Simulation summary

DFT-r2SCAN predicts that tetragonal Au14InZn in P4/mmm, tetragonal has an average volume per atom of 17.5 Å^3/atom.
DFT-r2SCAN predicts that orthorhombic C2Nb4Rh in Cmcm, orthorhombic has a hyperbolic spectral bandwidth Δ(ħω) of 0.00 eV and a mean interband ε″ (800–2500 nm) of 51.
DFT-r2SCAN predicts that LiBiF4 in I41/a has a VB1–VB2 splitting of 0.91 eV.
r2SCAN+rVV10 gives Nb2PdTe5 in C2/m a DOS at EF with SOC of 0.35 per eV per atom.
r2SCAN+rVV10 gives triclinic C13H14BrNO in P-1, triclinic an energy above hull (E_hull) of 197 meV/atom, a cohesive energy per atom of 4.85 eV atom⁻¹ and a ρ of 1.62 g/cc.
DFT-r2SCAN predicts that Ta2MoB6 in P6/mmm has a mean atoms-in-molecules (AIM) charge on Ta of 1.57 e, a mean atoms-in-molecules (AIM) charge on Mo of 0.93 e and a mean atoms-in-molecules (AIM) charge on B of -0.68 e.
DFT-r2SCAN predicts that YCoC in P4/mmm has a DOS at the Fermi level of 0.34 per eV per atom.
DFT-r2SCAN predicts that cubic AlAu3Hf in Pm-3m, cubic has a plasma frequency ωp of 4.55 eV, a √⟨v_F²⟩ of 5.52 ×10⁵ m/s and a product of electrical resistivity ρ and carrier mean free path λ of 13.7 ×10⁻¹⁶ Ω m².
DFT-HSE06 gives CoIn2Se4 in I-42m a computed min. direct gap of 2.05 eV.
r2SCAN + spin-orbit coupling predicts that monoclinic BaO3Pd in C2/m, monoclinic has a spin-splitting energy ΔE (VB) of 0.00 meV, a valence-band spin-splitting coefficient α of 0.00 eV Å, a conduction-band spin splitting of 0.00 meV and a spin-splitting parameter α of the conduction band of 0.00 eV Å.
r2SCAN+rVV10 shifted to the HSE06 gap gives orthorhombic LiNaRb2Te2 in Ibam, orthorhombic an optical absorption edge at 1 μm⁻¹ (direct transitions only) of 3.06 eV, a computed absorption edge offset above Eg of 0.08 eV, an optical absorption edge at 10 μm⁻¹ (direct transitions only) of 3.83 eV, an absorption coefficient at 589 nm from direct transitions of 0.00 per μm and an ideal solar cell efficiency η (thickness L = 0.5 μm, direct absorption) of 3.8 %.
DFT-r2SCAN predicts that Sc2HfPd in P4/mmm has a magnitude of ms(Hf) with SOC of 0.34 Bohr magnetons.
r2SCAN+U gives Rb2InPuBr6 in P21/c an average volume per atom of 39.1 Å^3/atom.
DFT-r2SCAN gives orthorhombic Fe2La2S5 in Cmc21, orthorhombic a Néel transition temperature of 210 K, a magnetic transition temperature (MFA) of 686 K, a θCW of 590 K, a spin-wave bandwidth of 186 meV, a maximum magnon velocity of 6.0 km s⁻¹ and a lowest spin-wave speed c_min of 3.5 km s⁻¹. Experimentally, Fe2La2S5 (Cmc21) has a Néel temperature of 88 K (neutron diffraction).
DFT-HSE06 gives Ba2CoTaO6 in I4/mmm a computed min. direct gap of 2.63 eV and a computed Eg (with SOC) of 2.55 eV.
DFT-r2SCAN gives antiperovskite PPt3Sr an interband ε2 at 3 eV of 11 and an interband ε2 at 5 eV of 5.1.
r2SCAN + spin-orbit coupling gives rhombohedral Lu6O12Se in R-3, rhombohedral a spin-splitting energy ΔE (VB) of 0.00 meV, a valence-band spin-splitting coefficient α of 0.00 eV Å, a conduction-band spin splitting of 0.00 meV and a spin-splitting parameter α of the conduction band of 0.00 eV Å.
DFT-r2SCAN gives Ag5ZnF8 in I-4 a basal-plane hole effective mass of 2.8 m₀ and an effective mass of holes in the c direction of 14 m₀.
r2SCAN+U+rVV10 gives monoclinic Br6CdRbV in C2, monoclinic a Vzz(Rb) of -2.20 ×10²¹ V/m², an EFG asymmetry (Rb) of 0.07, a Rb NQCC (absolute value) of 7.11 MHz, a Rb NQR frequency ν_NQR (highest line) of 3.56 MHz, a Vzz(Cd) of 1.41 ×10²¹ V/m² and an EFG asymmetry (Cd) of 0.77.
DFT-r2SCAN predicts that tetragonal AuNbTi in P4/nmm, tetragonal has an elastic shear modulus of 53.1 GPa, an E-modulus of 143 GPa, a negative ratio of transverse to axial strain of 0.35, a ρ of 10.8 g/cc, a bulk modulus B of 159 GPa and an AU of 0.17.
r2SCAN+rVV10 predicts that monoclinic In3PaTe6Y2 in C2/m, monoclinic has an electron occupation of the 4d subshell per yttrium atom of 1.9, an electron occupation of the 5s subshell per indium atom of 1.9, a barycentre of the filled part of the In 5s band referenced to the Fermi energy of -4.40 eV, an electron occupation of the 5p subshell per indium atom of 1.1, an electron occupation of the 6d subshell per protactinium atom of 2.4 and an electron occupation of the 5f subshell per protactinium atom of 2.0.
DFT-r2SCAN gives monoclinic Ag2GaZn2 in C2/c, monoclinic a real permittivity ε′ at 633 nm of -12 and an imaginary part of the dielectric function at 633 nm of 27.
r2SCAN shifted to the HSE06 gap predicts that orthorhombic CaO3S in Ama2, orthorhombic has a RI at 589 nm (along a) of 1.78, a nb(589 nm) of 1.65 and a refractive index at 589 nm for light polarized along c of 1.76.
DFT-r2SCAN gives tetragonal CaGa2Pt2 in P4/nmm, tetragonal (remark: metallic, and in good metals electrons carry most of the heat) a B/G ratio of 3.72, a longitudinal speed of sound of 3.98 km s⁻¹, a S-wave velocity VS of 1.77 km s⁻¹, a Debye sound velocity vD of 2.00 km s⁻¹, a Debye temperature θD of 225 K and a κL,min of 0.60 W/(m·K).
DFT-r2SCAN gives tetragonal Cr2Ni9Sb in P4/mmm, tetragonal a Sb NQCC (absolute value) of 37.3 MHz and a Sb NQR frequency ν_NQR (highest line) of 11.2 MHz.
DFT-r2SCAN predicts that hexagonal GeIr3Y2 in P63/mmc, hexagonal has an interband ε2 at 0.5 eV of 68, an interband ε2 at 0.75 eV of 41, an interband ε2 at 1 eV of 37, an interband ε2 at 1.25 eV of 36, an interband ε2 at 1.5 eV of 23 and an interband ε2 at 2 eV of 17.
DFT-r2SCAN predicts that orthorhombic Ru6YZr5 in Cmmm, orthorhombic has a reflectance at 450 nm of 47 %, a reflectance at 550 nm of 48 %, a reflectance at 633 nm of 54 % and a reflectance at 650 nm of 55 %.
r2SCAN shifted to the HSE06 gap predicts that monoclinic F6HgKPd in C2, monoclinic has a refractive index (589 nm, 17° from c) of 1.55, an index of refraction at 589 nm along a principal axis tilted 19° from a of 1.64 and a nb(589 nm) of 1.66.
DFT-HSE06 gives monoclinic AlBr3NSe in P21/c, monoclinic a computed band gap Eg of 2.65 eV.
DFT-r2SCAN predicts that Ra2PtH6 in Cmce has a heat of formation of -0.61 eV atom⁻¹.
DFT-HSE06 gives rhombohedral Ba2CaO6Sb in R-3, rhombohedral a computed min. direct gap of 0.44 eV.
r2SCAN shifted to the HSE06 gap gives monoclinic O6PuSbTl in Cm, monoclinic a refractive index (589 nm, 61° from c) of 2.19, a nb(589 nm) of 2.24 and an index of refraction at 589 nm along a principal axis tilted 25° from a of 2.32.